Calculated properties

r2SCAN gives GeNiO3 in R3c, #161 (remark: not the ground state; without LO-TO splitting) a highest zone-center phonon frequency of 731 cm-1.